Simulation summary

- As4CsO8Rb3 (space group Pm): PBE+D3(BJ) energy of mixing from RbAsO2 and CsAsO2 in the Pbcm structure 4.355 meV/atom
- Pb3S2Se (space group P-3m1), V_Se⁰ defect, 36 atoms per supercell, pure elements as reference: SevenNet-0 (machine-learned potential) formation energy 1.34 eV
- lanthanum hafnium titanium oxide (La4Hf3TiO14) (space group R-3m): PBE hole mass (harmonic mean over directions) 0.713 m_e, energy of mixing from La2Ti2O7 and La2Hf2O7 in the Fd-3m structure 2.619 meV/atom
- arsenic(III) selenide (As2Se3), V_Se⁰ defect (site 1 of 2) in a sheet, 30-atom host supercell: PBEsol height between the outermost atoms 3.219 Å, mean outward shift of the defect site's first shell of neighbours -0.272 Å, largest shift of a host atom 0.878 Å
- niobium mononitride (NbN), (10-10)-oriented film, thickness of about 8 Å, with substitution of the outermost Nb by In: r2SCAN+SOC work function 4.14 eV
- S4Se2Sn2Ti (space group P3m1), Al_Sn defect (next to 3 S and 3 Se), dopant: Al, 12.5%: SCAN (remark: doubtful) net spin moment of the cell 0.140 μB, largest spin moment on one atom 0.022 μB
- LaCuCoGe2 (space group I-4m2): PBEsol lattice constant a 4.141 Å, lattice constant c 10.02 Å, density 7.860 g/cm³, mean distance to the nearest neighbour 2.554 Å, shortest distance between two atoms 2.390 Å
- vanadium cobalt nickel silicide (VCo2NiSi2) (space group P2_1/m), (010) slab, 7.1 Å thin film: r2SCAN density of states within about 0.2 eV of the Fermi level 0.723 states/eV per atom
- boron monoarsenide (BAs) (space group P6_3/mmc), 2D form, thickness of 4 layers: r2SCAN electron affinity 5.00 eV
- cadmium(II) chloride (CdCl2) (space group R-3m), 2D form, thickness of 3 layers: LDA cleavage energy 0.11 J/m2
- calcium cadmium chloride (CaCdCl4) (space group C2/m): PBE+D3 formation energy -1.96 eV/atom
- C15 Ni2Zr, V_Ni⁰ defect, 24-atom host supercell: PBEsol density of states within about 0.4 eV of the Fermi level 1.079 states/eV per atom
- Bi4Sb2Te9 (space group C2/m): MACE-MPA-0+D3(BJ) (machine-learned potential) shear modulus (Hill average) 18.08 GPa, Young's modulus (Hill average) 46.98 GPa, Poisson's ratio (Hill average) 0.299
- α-cristobalite silicon dioxide (space group P4_12_12), (001) slab, 7.1 Å thin film: PBE mean distance to the nearest neighbour 1.588 Å, distance between the film's outermost nuclei 6.277 Å, shortest distance between two atoms 1.523 Å
- platinum (Pt), (110) slab, 9.7 Å thin film: r2SCAN surface energy 2.05 J/m2 [measured: Pt (Fm-3m): mean surface energy = 2.28 J/m² (at the melting point)]
- H2Mg4O5 (space group P-3m1), 2D form, thickness of 2 layers: revPBE+D3(BJ) (remark: doubtful) electron effective mass 1.03 m_e
- Bi4ClO4P (space group C2/m), (010) slab, 7.8 Å thin film: PBE mean distance to the nearest neighbour 2.285 Å, distance between the film's outermost nuclei 6.079 Å, shortest distance between two atoms 2.091 Å
- β-tin-type InSb (space group I-4m2), Hg substituting for In, under -1% of biaxial strain in the (001) plane, 25% Hg: BLYP density of states within about 0.4 eV of the Fermi level 0.413 states/eV per atom
- SnSiO4 (space group Cmmm), (010) surface, 12.8 Å film: SCAN electron affinity 5.45 eV
- Hf2TiCN2 (space group P3m1), (11-20) surface, 4.7 Å film: r2SCAN surface energy 3.44 J/m2
- osmium diselenide (OsSe2) (space group Pnnm), (010) slab, 11.9 Å thin film: PBEsol mean distance to the nearest neighbour 2.410 Å, distance between the film's outermost nuclei 10.55 Å, shortest distance between two atoms 2.319 Å
- elemental silicon (Si), (001) slab, H-terminated 4.1 Å slab: PBE ionization potential 5.67 eV
- scandium indium aluminum nitride (Sc3InAlN5) (space group I4mm), (110) slab, 4.4 Å thin film: RPBE (remark: doubtful: it includes the strain energy of another functional's geometry) surface energy 0.74 J/m2
- AsGa6P2Sb3 (space group Pm), As_P⁰ defect (site 1 of 2), 24 atoms per supercell, pure elements as reference: PBEsol (remark: doubtful) formation energy 0.07 eV